{"formula": "InBi2SbTe3Se3", "sg": "Cm, monoclinic", "case": "2D slab, 2 monolayers", "xc": "r2SCAN+rVV10", "remark": "doubtful", "ionisation energy [eV]": 5.35}
{"formula": "SnGeSb4Te2Se6", "case": "2D slab", "xc": "GGA-PBE", "ionisation energy [eV]": 5.15}
{"formula": "β-GaInO3", "case": "(100) surface plane, 6.3 Å thin film", "xc": "GGA-PBEsol", "ionisation energy [eV]": 6.81}
{"formula": "GaN", "sg": "R-3m, rhombohedral", "case": "(11-20) surface plane, 9.4 Å thin film", "xc": "HSE06@PBE", "ionisation energy [eV]": 4.86, "observed": "GaN (P63mc): ionisation energy = 7.5 eV (p-type; sum of electron affinity and band gap)"}